First-principles data

When CuNi7Sn8 in #164 is calculated with LDA, the calculated band gap is 0.00 eV. We ran HSE06 on BaAl2ZrO6 in #14 (at 5 GPa) and found that its calculated band gap is 5.70 eV.